Simulation summary

Within PBEsol, a (11-20) slab of trigonal GaAl3N4 (gallium aluminum nitride) in P3m1, trigonal (4.7 Å film) is found to have an IP of 5.47 eV.